Compound  System  Theory  Remark  Minimum He ion energy to give the threshold recoil [eV]  Minimum Ne ion energy to give the threshold recoil [eV]  Minimum Ar ion energy to give the threshold recoil [eV]  Minimum Kr ion energy to give the threshold recoil [eV]  Minimum Xe ion energy to give the threshold recoil [eV]  Minimum electron energy to give the threshold recoil [keV]
initially bare NiAl(110), then modified (added Cl: 4.3 per nm²)  recoil ejection of Al from the surface, kick along the outward normal to the Al atom, which has 6 Al-Ni, 4 Al-Al and 1 Al-Cl bonds to the surface and lies 1.92 Å below the highest atom, 0.92 nm² cell at 0 K  r²SCAN molecular dynamics  not checked against measurements; it probably has to squeeze past another atom; a weaker kick sends it skimming sideways, and might free it in the end; from the kinematics of one elastic head-on hit from behind, so not a sputtering threshold  20.1  9.23  9.39  12.3  16.0  101
initially bare Al(110), then modified (added O: 17.8 per nm²)  recoil ejection of O from the surface, kick along the outward normal to the O atom, which has 2 O-Al bonds to the surface and is outermost, 0.90 nm² cell at 0 K  r²SCAN molecular dynamics  this method missed its lab check on differences between elements' cohesive energies; from the kinematics of one elastic head-on hit from behind, so not a sputtering threshold  16.4  10.6  12.8  19.5  27.1  71.5
bare β-Si3N4(10-10)  recoil ejection of Si from the surface, Si recoil perpendicular to and away from the surface, site 0.55 Å below the outermost atom, 4 Si–N surface bonds, cell area 1.32 nm², 0 K  r²SCAN molecular dynamics  not checked against measurements; from the kinematics of one elastic head-on hit from behind, so not a sputtering threshold  33.9  15.2  15.3  19.7  25.5  163
initially bare Ge(100), with buckled dimers (p(2×2)), then modified (added HF: 4.7 per nm²)  recoil ejection of H from the surface, kick along the outward normal to the H atom, which has 1 H-Ge bond to the surface and lies 0.16 Å below the highest atom, 1.28 nm² cell at 0 K  r²SCAN molecular dynamics  this method missed its lab check on differences between elements' cohesive energies; from the kinematics of one elastic head-on hit from behind, so not a sputtering threshold  5.13  18.2  34.4  70.2  109  1.51
initially bare wurtzite ZnO(10-10), then modified (O replaced by 2 F: 0.7 per nm²)  recoil ejection of Zn from the surface, kick along the outward normal to the Zn atom, which has 2 Zn-O and 2 Zn-F bonds to the surface and lies 1.36 Å below the highest atom, 1.34 nm² cell at 0 K  r²SCAN molecular dynamics  not checked against measurements; may be off, as the trajectory didn't conserve energy well; it passes close to another atom; from the kinematics of one elastic head-on hit from behind, so not a sputtering threshold  41.3  12.5  9.54  9.12  10.1  220